Computed values

## Ti₄PtAg (Cmmm, No. 65)
r2SCAN+rVV10 results
DOS within ~0.2 eV of EF: 0.744 states/eV per atom

## MgAgInTe₃ (Cm, No. 8)
optPBE-vdW results
remark: without LO-TO splitting
maximum zone-center phonon frequency (no LO-TO splitting): 248 cm^-1

## Ta2W3V4 (P-3m1)
BEEF-vdW results
DOS within ~0.2 eV of EF: 1.170 states/eV per atom

## MgSeO (P213)
DFT-r2SCAN results
remark: doubtful
CBM effective mass: 1.18 m_e

## TiAuAg₂ (I4/mmm, No. 139), on the lattice of ScAuAg2
DFT-HSE06 results
DOS within ~0.2 eV of EF: 0.425 states/eV per atom
spin polarization around the Fermi energy: 13.60 %
maximum site-projected spin moment: 1.461 Bohr magnetons

## Ca₂OS (R3̄m, No. 166)
DFT-PBEsol results
elastic tensor component C13: 46.82 GPa
elastic tensor component C33: 150.3 GPa
elastic tensor component C44: 59.78 GPa
Poisson's ratio (Voigt–Reuss–Hill average): 0.244
vL (polycrystal): 6.942 km/s
S-wave velocity of the polycrystalline material: 4.037 km/s

## Zn2AlBiO6 (R3), -1% biaxial strain in the (11-20) plane
DFT-PBEsol results
E(ε) − E(0): 1.760 meV atom⁻¹
average in-plane stress (tensile positive): -2.646 GPa

## Sr₂CuO₄ (I4/mmm, No. 139), at 16 GPa
DFT-HSE06 results
DOS within ~0.2 eV of EF: 0.082 states/eV per atom

## MgGe₂ (R3̄m, No. 166)
DFT-r2SCAN results
mean atomic volume: 20.6 Å³/atom

## LaLu₃O₆ (R3, No. 146)
DFT (LDA) results
remark: doubtful: it includes the strain energy of another functional's geometry
heat of formation: -3.79 eV per atom

## YPd6Ga (P4/mmm)
AM05 results
DOS within ~0.2 eV of EF: 0.684 states/eV per atom

## B4N2AsP (Pm)
DFT-HSE06 results
lowest ω_opt(Γ) (< 0 if imaginary): 172.2 cm^-1

## Ag₄TiTe₃S (Cm, No. 8)
DFT-HSE06 results
unit cell dimension a: 8.943 Å
lattice constant b: 9.110 Å
lattice parameter c: 7.562 Å
density: 5.888 g cm⁻³
mean nearest-neighbour distance: 2.547 Å
lattice parameter β (conventional cell): 125.1 degrees

## ordered In₀.₆Ga₀.₂Al₀.₂N (R3m, No. 160)
DFT-HSE06 results
calculated energy band gap: 1.14 eV

## YIr (P63/mmc)
DFT-PBEsol results
remark: doubtful
DOS within ~0.2 eV of EF: 0.974 states/eV per atom

## CsPdO₆Cl (P312, No. 149)
MACE-MPA-0+D3(BJ) (machine-learned potential) results
heat of formation: -0.32 eV per atom

## HfZrCo2Zn (Imm2), +0.75% uniaxial strain along [010]
DFT-PBEsol results
remark: without LO-TO splitting
maximum zone-center phonon frequency (no LO-TO splitting): 263 cm^-1

## Ga₄BAs₅ (I4̄m2, No. 119), +2% uniaxial strain along [100]
DFT-HSE06 results
lattice parameter c: 27.73 Å
density: 5.220 g cm⁻³
mean nearest-neighbour distance: 2.371 Å
distance from boron to the closest atom in its first coordination shell: 2.228 Å
longest B–X distance (X = first-shell neighbor): 2.260 Å
average transverse strain: -0.410 %

## TlSe-type InGaTe2 (I4/mcm), +1% biaxial strain in the (110) plane
DFT-HSE06 results
calculated energy band gap: 0.26 eV

## CsKLi₂ZrSe₄ (P2, No. 3), -1% uniaxial strain along [100]
DFT-HSE06 results
calculated energy band gap: 3.38 eV

## LiTlCl₂ (Cmcm, No. 63), -3% biaxial strain in the (010) plane
DFT-r2SCAN results
remark: without LO-TO splitting
maximum zone-center phonon frequency (no LO-TO splitting): 393 cm^-1

## Ta₂CTe₂ (R3̄m, No. 166)
rVV10 results
lowest ω_opt(Γ) (< 0 if imaginary): 74.23 cm^-1

## ordered Mg₀.₂₅Zn₀.₇₅S₀.₂₅Te₀.₇₅ (R3m, No. 160)
TPSSh results
calculated energy band gap: 1.94 eV

## Zn4Pd2GaAl (P-6m2)
SevenNet-l3i5 (machine-learned potential) results
remark: without LO-TO splitting
maximum zone-center phonon frequency (no LO-TO splitting): 322 cm^-1